gaseous ZnEtF, name: ethylfluorozinc; PBE0-D3(BJ)//ωB97X-D3(BJ); first vertical ionization energy 10.39 eV
gaseous SiClBr, name: bromochlorosilylene; B2GP-PLYP-D3(BJ)//ωB97X-D3(BJ); first vertical ionization energy 9.74 eV; adiabatic ionization energy 9.31 eV
gaseous CF3CH=CF2, name: 1,1,3,3,3-pentafluoropropene; r2SCAN-D4//ωB97X-D3(BJ) (remark: this method's mean absolute error is over its lab check's limit); first vertical ionization energy 10.85 eV; adiabatic electron affinity 0.19 eV
gaseous SiCl2BrI, name: bromodichloroiodosilane; B2GP-PLYP-D3(BJ)//ωB97X-D3(BJ); first vertical ionization energy 10.02 eV; adiabatic ionization energy 9.74 eV
gaseous AlF3(SMe2), name: (dimethyl sulfide)trifluoroaluminium; ωB97M-V//ωB97X-D3(BJ) (remark: not checked against measurements); first vertical ionization energy 11.04 eV; adiabatic ionization energy (cation is a weakly bound complex of fragments) 9.55 eV; EA (adiabatic, anion made up of loosely associated fragments) 0.86 eV
gaseous SnH3(NCO), name: trihydrido(isocyanato)tin; r2SCAN-D4//ωB97X-D3(BJ) (remark: not checked against measurements); first vertical ionization energy 10.21 eV; adiabatic ionization energy 9.96 eV; adiabatic electron affinity 0.67 eV; anion VDE 2.32 eV
gaseous AlH2Cl, name: chlorodihydridoaluminium; CCSD(T)//ωB97X-D3(BJ); first vertical ionization energy 11.35 eV; adiabatic ionization energy 10.77 eV
gaseous PdF2, name: palladium difluoride; r2SCAN-D4//ωB97X-D3(BJ) (remark: not checked against measurements; a ground state's spin is unsure); first vertical ionization energy 11.16 eV; adiabatic ionization energy 11.05 eV; adiabatic electron affinity 3.11 eV
gaseous AlF2(NH2), name: amidodifluoroaluminium; B2GP-PLYP-D3(BJ)//ωB97X-D3(BJ); first vertical ionization energy 10.75 eV
gaseous LuBr3, name: lutetium tribromide; CCSD(T)//ωB97X-D3(BJ) (remark: not checked against measurements); first vertical ionization energy 10.79 eV; adiabatic ionization energy 10.12 eV; vertical electron affinity (VEA) 1.46 eV; adiabatic electron affinity 1.67 eV; anion VDE 1.78 eV
gaseous HSO2, name: hydridodioxosulfur; r2SCAN-D4//ωB97X-D3(BJ) (remark: not checked against measurements); first vertical ionization energy 10.63 eV; adiabatic ionisation potential (AIP) for forming the rearranged cation 8.18 eV; vertical electron affinity (VEA) 1.72 eV; anion VDE 2.55 eV
gaseous YH2(OH), name: dihydrido(hydroxo)yttrium; ωB97M-V//ωB97X-D3(BJ) (remark: not checked against measurements); first vertical ionization energy 9.15 eV; adiabatic ionisation potential (AIP) for forming the rearranged cation 7.16 eV; vertical electron affinity (VEA) 0.27 eV; adiabatic electron affinity 0.53 eV; anion VDE 0.68 eV
gaseous InS, name: indium monosulfide; r2SCAN-D4//ωB97X-D3(BJ) (remark: not checked against measurements); first vertical ionization energy 8.79 eV; adiabatic ionization energy 8.56 eV; vertical electron affinity (VEA) 2.57 eV; adiabatic electron affinity 2.59 eV; anion VDE 2.59 eV
gaseous AlCl2(OH2), name: aquadichloroaluminium; r2SCAN-D4//ωB97X-D3(BJ) (remark: not checked against measurements); first vertical ionization energy 7.87 eV; adiabatic ionization energy 6.42 eV; vertical electron affinity (VEA) 0.83 eV; EA (adiabatic, anion made up of loosely associated fragments) 1.68 eV; anion vertical detachment energy (anion consists of loosely bound fragments) 3.05 eV
gaseous ZnMe(NHtBu), name: (tert-butylamido)(methyl)zinc; B2GP-PLYP-D3(BJ)//ωB97X-D3(BJ) (remark: not checked against measurements); first vertical ionization energy 7.85 eV; adiabatic ionization energy 7.64 eV
gaseous Nb(NMe2)5, name: pentakis(dimethylamido)niobium; B2GP-PLYP-D3(BJ)//ωB97X-D3(BJ) (remark: not checked against measurements); first vertical ionization energy 6.91 eV; adiabatic ionization energy 6.07 eV; adiabatic electron affinity 0.15 eV; anion VDE 0.53 eV
gaseous Se(SiH3), name: (silyl)selenium; B2GP-PLYP-D3(BJ)//ωB97X-D3(BJ) (remark: not checked against measurements); first vertical ionization energy 9.28 eV; adiabatic ionization energy 9.04 eV; vertical electron affinity (VEA) 2.42 eV; adiabatic electron affinity 2.59 eV; anion VDE 2.77 eV
gaseous HfS, name: hafnium monosulfide; r2SCAN-D4//ωB97X-D3(BJ) (remark: not checked against measurements); first vertical ionization energy 7.34 eV; adiabatic ionization energy 7.31 eV
gaseous Ti(NH2)(NMe2)2, name: amidobis(dimethylamido)titanium; PBE0-D3(BJ)//ωB97X-D3(BJ) (remark: not checked against measurements); first vertical ionization energy 5.94 eV; adiabatic ionization energy 5.81 eV
gaseous RuH(PF3)2, name: hydridobis(trifluorophosphine)ruthenium; B2GP-PLYP-D3(BJ)//ωB97X-D3(BJ) (remark: not checked against measurements); first vertical ionization energy 7.83 eV; adiabatic ionization energy 7.14 eV; vertical electron affinity (VEA) 1.74 eV; adiabatic electron affinity 2.45 eV; anion VDE 3.21 eV
gaseous GeHEt2, name: diethylhydridogermanium; B2GP-PLYP-D3(BJ)//ωB97X-D3(BJ) (remark: not checked against measurements); first vertical ionization energy 7.40 eV; adiabatic ionization energy 6.51 eV; vertical electron affinity (VEA) 0.61 eV; adiabatic electron affinity 1.27 eV; anion VDE 1.77 eV
gaseous Co(C2H4), name: (ethylene)cobalt; PBE0-D3(BJ)//ωB97X-D3(BJ) (remark: not checked against measurements; the double hybrid and the other functionals disagree; a ground state's spin is unsure); first vertical ionization energy 6.07 eV
gaseous P(OEt)3, name: triethoxyphosphine; ωB97M-V//ωB97X-D3(BJ) (remark: not checked against measurements); first vertical ionization energy 8.95 eV; adiabatic ionization energy 7.89 eV
gaseous B(OEt)3, name: triethoxyborane (TEB); PBE0-D3(BJ)//ωB97X-D3(BJ) (remark: not checked against measurements); first vertical ionization energy 9.76 eV; adiabatic ionization energy 9.43 eV
gaseous PH2(OiPr), name: isopropoxyphosphine; r2SCAN-D4//ωB97X-D3(BJ) (remark: not checked against measurements); first vertical ionization energy 9.45 eV; adiabatic ionization energy 8.32 eV
gaseous BiF, name: bismuth monofluoride; B2GP-PLYP-D3(BJ)//ωB97X-D3(BJ) (remark: not checked against measurements); first vertical ionization energy 8.35 eV; adiabatic ionization energy 8.34 eV; vertical electron affinity (VEA) 1.21 eV; adiabatic electron affinity 1.36 eV; anion VDE 1.36 eV
gaseous BMe2(NCO), name: (isocyanato)dimethylborane; r2SCAN-D4//ωB97X-D3(BJ) (remark: not checked against measurements); first vertical ionization energy 9.94 eV; adiabatic ionization energy 9.54 eV
gaseous InCl2(NSi2H6), name: dichloro(disilylamido)indium; B2GP-PLYP-D3(BJ)//ωB97X-D3(BJ) (remark: not checked against measurements); first vertical ionization energy 9.92 eV; vertical electron affinity (VEA) 0.87 eV; adiabatic electron affinity 2.24 eV; anion VDE 3.41 eV
gaseous PO(OMe), name: methoxooxophosphorus; PBE0-D3(BJ)//ωB97X-D3(BJ) (remark: not checked against measurements); first vertical ionization energy 10.68 eV; adiabatic ionization energy 10.34 eV; adiabatic electron affinity 0.39 eV; anion VDE 0.84 eV
gaseous FeCp(OH), name: (cyclopentadienyl)(hydroxo)iron; r2SCAN-D4//ωB97X-D3(BJ) (remark: not checked against measurements); first vertical ionization energy 7.67 eV; vertical electron affinity (VEA) 0.61 eV; adiabatic electron affinity 0.71 eV; anion VDE 0.88 eV
gaseous SiCpCl3, name: trichloro(cyclopentadienyl)silane; PBE0-D3(BJ)//ωB97X-D3(BJ) (remark: not checked against measurements); first vertical ionization energy 8.67 eV; adiabatic ionization energy 8.31 eV; adiabatic electron affinity 0.51 eV; anion VDE 2.57 eV
gaseous TiCp2Me2, name: bis(cyclopentadienyl)dimethyltitanium; PBE0-D3(BJ)//ωB97X-D3(BJ) (remark: not checked against measurements); first vertical ionization energy 8.07 eV; adiabatic ionization energy 7.46 eV; vertical electron affinity (VEA) 0.39 eV; adiabatic electron affinity 0.75 eV; anion VDE 0.82 eV